DFT results

bixbyite In2O3, Br-on-O substitution, charge +2, spin 1/2, about C1 symmetry, nucleus: In with 6 O at 2.13 to 2.28 Å, 2.28 Å from the atom with the most spin by r²SCAN on HSE06 geometries (remark: the isotropic part lacks core polarization) → ¹¹⁵In isotropic hyperfine constant -56.6 MHz, axial hyperfine parameter b for indium-115 (with A∥ = a + 2b) -1.91 MHz
zinc-blende InP, pair made of a S-on-P substitution and an O-on-P substitution, charge +1, spin 1/2, about Cs symmetry, nucleus: In with 1 O at 2.30 Å and 3 P at 2.57 to 2.59 Å, 3.74 Å from the atom with the most spin, mean of 2 alike by r²SCAN on HSE06 geometries (remark: this charge is never the stable one; the isotropic part lacks core polarization; in a test radical the isotropic part was over 25% off the all-electron value) → ¹¹⁵In isotropic hyperfine constant 628 MHz, axial hyperfine parameter b for indium-115 (with A∥ = a + 2b) 22.0 MHz